Calculated properties

## Sr2TiVO6 (space group P4/mmm), (100) plane strained biaxially by +1.6%, remaining dimensions unchanged
DFT-PBE results
calculated energy band gap: 0.0 eV